Computed values

Formula, Space group, Case, Theory, Result
Mn4Pd3Ni, P4/mmm, -, DFT-r2SCAN, cell parameter a 2.953 Å; unit-cell edge length c 13.18 Å; theoretical density 8.634 g/cm3; mean nearest-neighbour distance 2.643 Å
monoclinic potassium rubidium thallium oxide (KRbTl2O2), "Cm, no. 8", (010) in-plane biaxial strain of -0.8%, DFT-r2SCAN, cell parameter a 13.26 Å; lattice constant b 3.671 Å; unit-cell edge length c 6.286 Å; theoretical density 6.407 g/cm3; mean nearest-neighbour distance 2.465 Å; minimum distance from Rb to its nearest neighbors 2.792 Å
InGaAl2P4, Cm, -4.5% biaxial strain in the (001) plane, DFT-r2SCAN, cell parameter a 12.50 Å; lattice constant b 3.762 Å; unit-cell edge length c 7.043 Å; theoretical density 3.668 g/cm3; mean nearest-neighbour distance 2.336 Å; minimum distance from In to its nearest neighbors 2.475 Å
monoclinic scandium indium sulfide (ScInS3), "P21/m, no. 11", -, HSE06+D3, cell parameter a 6.476 Å; lattice constant b 3.848 Å; unit-cell edge length c 10.04 Å; theoretical density 3.439 g/cm3; mean nearest-neighbour distance 2.462 Å; β (conventional cell) 98.84 °